Crystal, Symmetry, Theory, Remark, Result
BaP10, Cmc21, DFT (r2SCAN), -, distance to the next valence band 0.08 eV
C11H15N5O2, P-1, r2SCAN+rVV10, -, energy above hull 142 meV/atom; cohesive energy 4.76 eV/atom; density 1.47 g/cm³
TaGeAs, P4/nmm, DFT (r2SCAN), -, computed band gap 0.00 eV
Pd3Pt2Ag3, Immm, DFT (r2SCAN), -, interband ε2 (0.5 eV) 85; interband ε2 (0.75 eV) 54; interband ε2 (1 eV) 38; interband ε2 (1.25 eV) 32; interband ε2 (1.5 eV) 25; interband ε2 (2 eV) 17
LaNiTeO6, C2, r2SCAN+U, -, bulk modulus 141 GPa
CdPdH2F8, C2/m, r2SCAN+rVV10, -, "electrons per atom (filled shells, Cd 4d) 10; band centre from the valence band top (filled shells, Cd 4d) -5.79 eV; electrons per atom (filled shells, Pd 4d) 7.5; band centre from the valence band top (filled shells, Pd 4d) -3.39 eV; electrons per atom (filled shells, H 1s) 0.3; band centre from the valence band top (filled shells, H 1s) -6.55 eV"
Zr2Mn3Ga, P63/mmc, DFT (r2SCAN), -, states at the Fermi level per eV per atom of its element (Zr 4d) 0.90; states at the Fermi level per eV per atom of its element (Mn 3d) 0.54; states at the Fermi level per eV per atom of its element (Ga 4s) 0.020; states at the Fermi level per eV per atom of its element (Ga 4p) 0.38
LaNbAsO, P4/nmm, DFT (r2SCAN), -, field gradient Vzz (O) 1.03 ×10²¹ V/m²; field gradient's asymmetry (O) 0.00; quadrupole coupling size (O) 0.635 MHz; highest NQR line (O) 0.190 MHz
MgHf5Co6, Immm, DFT (r2SCAN), -, computed band gap 0.00 eV
Tm2Ni21B6, Fm-3m, DFT (r2SCAN), -, interband ε2 (0.5 eV) 93; interband ε2 (0.75 eV) 75; interband ε2 (1 eV) 51; interband ε2 (1.25 eV) 35; interband ε2 (1.5 eV) 26; interband ε2 (2 eV) 17
Li3UO4, I4/mmm, r2SCAN+U, -, mean Bader charge (Li) 0.90 e; mean Bader charge (U) 2.73 e; mean Bader charge (O) -1.36 e
LaScIn, P4/nmm, DFT (r2SCAN), "metallic, and in good metals electrons carry most of the heat", bulk over shear modulus 3.07; longitudinal sound speed 3.63 km/s; transverse sound speed 1.73 km/s; mean sound speed 1.95 km/s; Debye temperature 186 K; minimum lattice thermal conductivity 0.41 W/(m K)
Pd8InP2, C2/m, DFT (r2SCAN), -, states at the Fermi level per eV per atom of its element (Pd 4d) 0.23; states at the Fermi level per eV per atom of its element (In 5s) 0.070; states at the Fermi level per eV per atom of its element (In 5p) 0.35; states at the Fermi level per eV per atom of its element (P 3p) 0.38
KCdIrCl6, P312, r2SCAN+rVV10, -, electron density of states mass 6.3 m_e; effective density of conduction states at 300 K 4e+20 per cm³; distance to the next conduction band 0.10 eV; hole mass 5.3 m_e; hole density of states mass 12 m_e; effective density of valence states at 300 K 1.1e+21 per cm³
BaCuTiS3, Cmcm, r2SCAN shifted to the HSE06 gap, -, refractive index at long wavelengths 2.60; electronic permittivity 6.75; refractive index at 589 nm 2.96; birefringence at long wavelengths 0.323; birefringence at 589 nm 0.768; onset of direct absorption at 1 per μm 2.12 eV
Cs2Cu3TiF12, P21/c, DFT (r2SCAN), -, distance to the next valence band of its spin 0.00 eV